First-principles data

Task: estimate the r2SCAN+U, without spin-orbit coupling, averaged at 300 K, over all directions result for triclinic BaSrCoUO6 [P-1].
Answer: avg. m_h* 1.88 m₀

Q: What does r2SCAN+rVV10, averaged at 300 K give for Ca4Al6O13 [I-43m] (remark: or more)?
A: The avg. m_h* is 50.00 m₀.

Q: What does r2SCAN, averaged at 300 K, over all directions give for orthorhombic CaO (calcia) [Cmcm]?
A: The avg. m_h* is 1.04 m₀.

Task: estimate the r2SCAN+rVV10, averaged at 300 K result for GaAsO4 [Cmcm].
Answer: avg. m_h* 1.94 m₀

Q: What does r2SCAN+rVV10, without spin-orbit coupling, averaged at 300 K, over all directions give for orthorhombic SrPr2Sc2O7 [Cmc21]?
A: The avg. m_h* is 1.91 m₀.

Task: estimate the r2SCAN, without spin-orbit coupling, averaged at 300 K, over all directions result for scheelite-type yttrium orthoarsenate.
Answer: avg. m_h* 3.73 m₀